{"formula": "InSnP", "sg": "F-43m, #216", "xc": "PBEsol", "remark": "doubtful; without LO-TO splitting", "highest phonon wavenumber at q = 0 (without LO–TO splitting) [1/cm]": 101}
{"formula": "Cd3Hg2S5", "sg": "R3m, #160", "xc": "PBEsol", "remark": "without LO-TO splitting", "highest phonon wavenumber at q = 0 (without LO–TO splitting) [1/cm]": 292}